Simulation summary

## bare Pt(111), HfI4 adsorbed, 1.07 nm² cell, gas at 10 Pa
transition-state theory on rev-vdW-DF2//r2SCAN+rVV10 results
remark: this method missed its lab check on desorption; its electronic state is in doubt
lg θ_eq for molecular adsorption at 250 °C, with no reactions considered: 0.0

## molybdenum disilicide (I4/mmm, #139), freestanding 1.17-nm-thick (001)-oriented thin film, 9 atomic layers thick, terminated on each side by Si 1.29 Å above the next Mo plane before relaxation, current in the [110] direction at 300 K
PBEsol + non-self-consistent spin-orbit coupling on rescaled r2SCAN geometries results
remark: not checked against measurements
width-normalized ballistic conductance: 3.80 G₀/nm
area-normalized ballistic conductance: 0.252 ×10¹⁵ S/m²
specific ballistic conductance (G/A) divided by its bulk value: 2.08
conductivity relative to bulk at the same constant relaxation time: 1.80

## InGaZnO4 in the amorphous state, Zn atom (neighbours O at 1.98, 2.00 and 2.01 Å; H at 1.65 Å; nearest metal Zn at 2.66 Å; 1.65 Å from the defect) at an O vacancy holding one H (charge +1; as H on metal; the missing O was bonded to 1 Ga and 3 Zn; nearest metals Zn at 1.8 Å, Zn at 1.9 Å, Zn at 2.6 Å, Ga at 3.0 Å and In at 3.4 Å)
r2SCAN meta-GGA results
remark: not checked against measurements; a learned potential made the glass; without the cell's charged background, about 0.2 eV higher per unit of positive charge; with the core hole its sign may differ
Zn 1s BE shift (initial state only) vs. mean Zn BE of the defect-free film: 0.81 eV
initial-state Zn 1s core-level shift (CLS) from the same atom's binding energy in the pristine structure: 0.62 eV

## Al5Mo (R-3c), (0001) top surface, current in that plane and perpendicular to [11-20], single crystal with fully diffuse surfaces
r2SCAN + a Boltzmann size-effect model results
remark: not checked against measurements; its bulk resistivity comes from a calculation that missed its lab check
square-wire resistivity at 295 K and 5 nm linewidth: 69.3 micro-ohm cm
square-wire resistivity at 295 K and 10 nm linewidth: 44.6 micro-ohm cm
square-wire resistivity at 295 K and 20 nm linewidth: 32.1 micro-ohm cm